Calculated properties

compound, case, theory, remark, O 1s core-level binding energy shift relative to the O average in the defect-free film [eV]
low-density amorphous InGaZnO₄ (4.75 g/cm³), "O atom (neighbours Ga at 1.85 Å (which has 4 O), In at 2.13 Å (5 O), In at 2.14 Å (5 O)), pristine, quenched model 1", LAK ΔSCF on r2SCAN geometries, not checked against measurements; a learned potential made the glass, -0.02